compound & space group & system & functional & remark & formation enthalpy [eV per atom] \\
\hline
Pt2STe3 & C2/m & - & r2SCAN+D3(BJ) & - & -0.38 \\
C$_3$OZr$_4$ & Cmmm & - & DFT (r2SCAN) & - & -1.58 \\
Ni2In-type FeGeNi & - & - & PET-OMat-S (machine-learned potential) & not the ground state & -0.15 \\
Mg$_3$SSe$_4$Zn$_2$ & C2 & - & DFT-LDA & - & -1.03 \\
Pb$_2$SeSrTe$_2$ & C2 & - & mBEEF & doubtful: it includes the strain energy of another functional's geometry & -0.97 \\
AlAs$_2$Ga$_5$P$_4$ & Cm & - & PET-OMat-S (machine-learned potential) & - & -0.41 \\
FePdPt$_4$ & P4/mmm & - & MACE-MPA-0 (machine-learned potential) & - & -0.13 \\
YMn3Al3GaO12 & R-3 & - & DFT (PBEsol) & not the ground state & -2.48 \\
GeO$_6$SnZn$_2$ & R3 & - & DFT (PBEsol) & - & -1.60 \\
AgAuCa$_6$ & I4/mmm & - & DFT (r2SCAN) & - & -0.29 \\
Al$_4$As$_4$GaP & Imm2 & - & SevenNet-0 (machine-learned potential) & - & -0.49 \\
CoNi$_{12}$PdPt$_2$ & Fmm2 & - & DFT (r2SCAN) & - & -0.01 \\
MgNNi & P4/mmm & - & DFT-LDA & doubtful: it includes the strain energy of another functional's geometry & -0.60 \\
ScBiSb2S6 & Cm & - & DFT (r2SCAN) & doubtful: it includes the strain energy of another functional's geometry & -0.70 \\
Sn2HfSiO6 & R3 & - & rMS-RPBEl & doubtful: it includes the strain energy of another functional's geometry & -2.13 \\
LaPdSi2 & Cmcm & - & rev-vdW-DF2 & doubtful: it includes the strain energy of another functional's geometry & -0.83 \\
S$_2$SnSr & Pmn2$_1$ & - & DFT (r2SCAN) & doubtful: it includes the strain energy of another functional's geometry & -1.41 \\
AsC$_2$Hf$_4$Te & P-6m2 & - & DFT (r2SCAN) & - & -1.05 \\
GdSn$_2$Zn & P4/nmm & - & hybrid DFT (HSE06) & doubtful: it includes the strain energy of another functional's geometry & -0.48 \\
Y5SnS4 & I4/m & - & DFT (r2SCAN) & - & -1.99 \\
FeGeMn$_2$N & I4/mcm & - & BEEF-vdW & doubtful: a missing or small moment may come from starting with too little spin, or none & -0.12 \\
RuNiGeSi & P21 & - & PET-OMat-S (machine-learned potential) & - & -0.39 \\
AgS$_2$Se$_2$Y$_5$ & C2/m & - & DFT (PBEsol) & - & -1.65 \\
HfZrGe & P-62m & - & SG4 & doubtful: it includes the strain energy of another functional's geometry & -0.72 \\
RuS & P4/nmm & 2D form, layer number N = 1 & optB88-vdW & doubtful: it includes the strain energy of another functional's geometry & -0.26 \\
Al$_2$Ga$_4$S$_3$Te$_3$ & Cm & - & rev-vdW-DF2 & - & -0.56 \\
IrRh$_2$VY$_2$ & C2/m & - & LAK & doubtful: it includes the strain energy of another functional's geometry & -0.79 \\
CNbTa & P3m1 & - & MS-B86bl & doubtful: it includes the strain energy of another functional's geometry & -0.58 \\
Pd6HfGe4 & P-6m2 & - & DFT (PBEsol) & - & -0.58 \\
Al$_5$As$_2$P$_2$Sb & Cm & - & DFT (PBEsol) & - & -0.40 \\
C$_3$N$_6$Y$_2$ & R-3c & - & DFT-LDA & doubtful: it includes the strain energy of another functional's geometry & -1.04 \\
MoPd$_2$ & Cmcm & - & hybrid DFT (HSE06) & doubtful: it includes the strain energy of another functional's geometry & -0.11 \\